Simulation summary

Crystal, Case, Method, Remark, Result
tetragonal MnF₂(101) grown on rhombohedral CuInO₂(011̄2), -, r2SCAN+rVV10, -, interfacial work of separation 0.84 J/m^2; minimum interfacial distance 2.12 Å; interface dipole potential step ΔV 0.13 eV
interstitial fluorine impurity at the interface between Ti(0001) and 4H-SiC(0001), 3.05 x 10^14 cm^-2, HSE06, the cell has a built-in field; a lone dopant may differ; an idealized interface; the same calculation in r2SCAN failed its lab check on Si and Ge, electron injection barrier at the contact 1.06 eV; hole Schottky barrier height 2.08 eV
Sn(100) bonded to CaTiO₃(001), -, r2SCAN+rVV10, -, interface distance d_int 2.39 Å
R-3m KLaO2(10-14) on C2/c SrAl4O7(110), -, r2SCAN+rVV10 with HSE06 band edges, -, valence band step from SrAl₄O₇ to KLaO₂ 0.79 eV; conduction band step from SrAl₄O₇ to KLaO₂ 0.33 eV
junction between β-AlGaO₃ and β-Al₁.₂₅In₀.₂₅Ga₀.₅O₃ (substrate: β-Ga₂O₃(010)), -, a dielectric-dependent hybrid + spin-orbit coupling, -, conduction band step from β-AlGaO₃ to β-Al₁.₂₅In₀.₂₅Ga₀.₅O₃ -0.315 eV; calculated bandgap of β-AlGaO₃ 6.116 eV; calculated bandgap of β-Al₁.₂₅In₀.₂₅Ga₀.₅O₃ 5.919 eV
V(110) bonded to NiGe(210), -, r2SCAN+rVV10, this method failed its lab check, "interfacial work of separation 4.04 J/m^2; min(W_sep, 2γ_metal) 4.04 J/m^2; wetting angle θ 68 deg"
Hf₃Rh₅ contact to Ga₂AsSb(110), -, r2SCAN with HSE06 band edges, this method failed its lab check, n-type SBH 0.19 eV; p-type SBH 0.22 eV
La_Ti at the Ti₃SiC₂(0001)/4H-SiC(0001) interface, 0.76 x 10^14 cm^-2, r2SCAN, an idealized interface; this method failed its lab check on Si and Ge, interfacial segregation energy relative to bulk Ti₃SiC₂ 2.69 eV; dopant-induced shift of the electron Schottky barrier 0.14 eV